With r2SCAN+rVV10, we obtain for P42/nmc ZrO2(001) on Cmc21 SrBi2Ta2O9(100) a d_min (film–substrate) of 2.12 angstrom.
With r2SCAN+rVV10, we obtain for VN(100)/KAuO2(010) a d_min (film–substrate) of 2.76 angstrom and an interfacial dipole energy of 0.81 eV.
With r2SCAN+rVV10, we obtain for WO3(001)/GaP(100) a d_min (film–substrate) of 1.88 angstrom and an interfacial dipole energy of 0.11 eV.
With r2SCAN+rVV10, we obtain for I4/mmm HfH2(101) on C2/m In2Ge2O7(111) a d_min (film–substrate) of 1.89 angstrom and an interfacial dipole energy of -0.90 eV.
With r2SCAN+rVV10, we obtain for Cr2AlC(0001)/PbTi3O7(001) a d_min (film–substrate) of 1.83 angstrom and an interfacial dipole energy of 0.18 eV.
Calculations on Ti2O(0001)/Nd2O3(0001) with r2SCAN+rVV10 yield a d_min (film–substrate) of 2.06 angstrom and an interfacial dipole energy of 2.28 eV.
With r2SCAN+rVV10, we obtain for Ti2GaN(0001)/Ga2Se3(010) a d_min (film–substrate) of 2.46 angstrom and an interfacial dipole energy of 0.40 eV.
With r2SCAN+rVV10, we obtain for ThTe(100)/WO3(001) a d_min (film–substrate) of 2.32 angstrom and an interfacial dipole energy of -1.92 eV.
With r2SCAN+rVV10, we obtain for Ta2N(11-2-1)/AgScSe2(10-12) a d_min (film–substrate) of 2.23 angstrom and an interfacial dipole energy of 0.09 eV.
Calculations on Pm-3m NdCd(110) on P212121 KAs(001) with r2SCAN+rVV10 yield a d_min (film–substrate) of 2.82 angstrom and an interfacial dipole energy of 1.99 eV.
Calculations on Pnma NiGe(001) on Fm-3m CaO(100) with r2SCAN+rVV10 yield a d_min (film–substrate) of 1.92 angstrom and an interfacial dipole energy of 2.52 eV.
Calculations on In(101)/TbPO4(100) with r2SCAN+rVV10 yield a d_min (film–substrate) of 2.52 angstrom and an interfacial dipole energy of 0.14 eV.
Calculations on ScSb(100)/LaCuOSe(102) with r2SCAN+rVV10 yield a d_min (film–substrate) of 2.01 angstrom and an interfacial dipole energy of 0.83 eV.
Calculations on SrTl(110)/Ag3PS4(100) with r2SCAN+rVV10 yield a d_min (film–substrate) of 2.76 angstrom and an interfacial dipole energy of -1.09 eV.
With r2SCAN+rVV10, we obtain for CoGa(110)/hexagonal CdSe(11-20) a d_min (film–substrate) of 2.44 angstrom and an interfacial dipole energy of 0.46 eV.
With r2SCAN+rVV10, we obtain for Hf3AlN(001)/Pb2ZrTiO6(100) [perovskite (110)] a d_min (film–substrate) of 2.07 angstrom and an interfacial dipole energy of 0.25 eV.